{"formula": "GaN(0001), with OH on three in four of the top Ga atoms and H2O on the rest, after replacing 8.6 OH per nm² by Cl", "case": "1.05 nm² cell", "xc": "r²SCAN+rVV10", "remark": "a rebuilt layer, which a real surface needn't reach; from a provisional projection; the polar slab has an unscreened field; the starting surface has a lower form", "average Cl–Ga ICOHP of added Cl bonded to 1 Ga [eV]": -6.90, "average Cl–Ga ICOBI of added Cl atoms coordinated to 1 Ga": 0.86}
{"formula": "H2O/monolayer WS2, freestanding", "case": "molecular adsorbate, areal density 0.72 nm⁻²", "xc": "r²SCAN+rVV10", "net charge of the adsorbed species by Bader partitioning [e]": -0.01, "ΔE_vac on adsorption [eV]": 0.25}
{"formula": "tetragonal P42/nmc Hf0.5Zr0.5O2 with Al substituting 6.25% of the cation sites and charge-compensating vacancies on 1.56% of the O sites", "case": "on a (001) polar-phase template at 0% epitaxial strain, in its own energetically favored orientation, one Hf15Zr15Al2O63 quasirandom configuration", "xc": "r2SCAN meta-GGA", "remark": "the same calculation in r2SCAN+rVV10 missed its lab check; the tetragonal cell is distorted, and is tetragonal only on average", "relative energy (polar Pca2_1 film = 0) [meV per formula unit]": 11.8}
{"formula": "clean NiSi(010) (Pnma setting, b the shortest axis)", "case": "surface Ni atom (bonded to 4 Si, and to Cl and Zr of the adsorbate; level with the adsorbate-free surface's top heavy atom; one of 2 alike) beside intact adsorbed ZrCl4, at a coverage of 0.89/nm²", "xc": "PBEsol ΔSCF on r²SCAN+rVV10 geometries", "remark": "its lab check passed, but had no case like this; the thin slab distorts; the surface is metastable, as it has a lower form; a bond of the surface opens", "Ni 2p3/2 core-level shift with respect to the substrate line [eV]": -0.92}